First-principles data

Calculations on randomly placed Al atoms on Li sites in Al3Li in Pm-3m (5.8 per 100 lattice sites, or 23% of the Li sites) with PBEsol yield a closest Li···Li contact of 3.96 angstrom, a d_min(Li–Al) of 2.81 angstrom and a closest Al···Al contact of 2.81 angstrom.